Formula & Case & Functional & Closest Cu(ads)–Al(surf) contact [angstrom] & Closest N(ads)–Al(surf) contact [angstrom] & Largest C-C bond length inside the adsorbate [angstrom] & d(Cu–N) in the adsorbate [angstrom] & Longest intra-adsorbate C-N bond length [angstrom] \\
\hline
Cu(iPr-amd) adsorbed on Al-terminated θ-CuAl2(001) precovered with 15.9 Al per nm² & 1.83 nm² cell, iPr-amd: N,N'-diisopropylacetamidinate & rev-vdW-DF2 & 2.43 & 1.91 & 1.53 & 1.97 & 1.49 \\